* amorphous SiO2 with a methylated surface, used as a model of SiOCH, having 2.8 Si-CH3 and 1.4 OH per square nanometer, reaction Ru(tmm)(CO)3 → Ru(tmm)(CO)2* + CO (Ru(tmm)(CO)3 = tricarbonyl(trimethylenemethane)ruthenium) at a full inhibitor layer of benzoic acid (bound by PhCOOH + OH* → C7H5O2* + H2O; 0.7 per nm²), in-plane cell area 1.45 nm²: r²SCAN+rVV10 (remark: not checked against measurements; one patch of a glass that a learned potential made; the slab may have a lower form) transition-state energy (relative to the separated reactants) 1.11 eV, activation barrier (from the adsorbed state) 1.71 eV, shift of the transition-state energy by the inhibitor (inhibited less uninhibited surface, each at its best site) -0.09 eV, reaction energy (from the separated reactants to the adsorbed products) 0.76 eV, reaction energy (from the separated reactants to the separated products) 1.08 eV
* non-crystalline Si3N4 with 4.3 surface NH2 and 4.3 surface NH per square nanometer, reaction [C5H7O2]* + Hf(NEtMe)4 → NEtMe* + [C5H7O2]Hf(NEtMe)3 (Hf(NEtMe)4 = tetrakis(ethylmethylamido)hafnium) at a full inhibitor layer of acetylacetone (enol) (bound by Hacac + NH2* → C5H7O2* + NH3; 3.4 per nm²), less one molecule per cell,, in-plane cell area 1.16 nm²: optB88-vdW//r²SCAN+rVV10 (remark: not checked against measurements; from a constrained structure, not a true saddle; its edge-sharing tetrahedra may be unusually reactive; one patch of a glass that a learned potential made; the slab has a lower form) transition-state energy (relative to the separated reactants) 2.55 eV
* clean Ru(0001) surface, reaction [C4H7O]* + Hf(OtBu)4 → OtBu* + [C4H7O]Hf(OtBu)3* (Hf(OtBu)4 = tetrakis(tert-butoxo)hafnium) at a full inhibitor layer of butanal (bound by butanal → C4H7O* + ½ H2; 3.8 per nm²), in-plane cell area 1.57 nm²: r²SCAN+rVV10 (remark: not checked against measurements; from a constrained structure, not a true saddle) transition-state energy (relative to the separated reactants) 2.59 eV, activation barrier (from the adsorbed state) 3.70 eV
* clean W(110) surface, reaction Ta(NtBu)(NMe2)3 → C10H26N4Ta* + H* (by C-H scission; Ta(NtBu)(NMe2)3 = (tert-butylimido)tris(dimethylamido)tantalum) at a full inhibitor layer of aniline (bound by aniline → C6H6N* + ½ H2; 2.0 per nm²), in-plane cell area 1.48 nm²: r²SCAN+rVV10 (remark: not checked against measurements) transition-state energy (relative to the separated reactants) -0.58 eV, activation barrier (from the adsorbed state) 0.57 eV, shift of the transition-state energy by the inhibitor (inhibited less uninhibited surface, each at its best site) 3.45 eV, reaction energy (from the separated reactants to the adsorbed products) -1.49 eV